Computed values

formula & symmetry & system & functional & result \\
\hline
HfZrO4 & P-1 & interstitial W, an ordered alloy & HSE06 & d_min(W–O), q = -2 2.09 Å \\
MgAl2O4 spinel & Fd-3m & W incorporated on the Mg sublattice (W_Mg) & DD-RSH-CAM & d_min(W–O), q = +4 1.75 Å; off-center displacement of W (charge state +4) 0.00 Å; d_min(W–O), q = +3 1.83 Å; off-center displacement of W (charge state +3) 0.01 Å; d_min(W–O), q = +2 1.91 Å; off-center displacement of W (charge state +2) 0.01 Å \\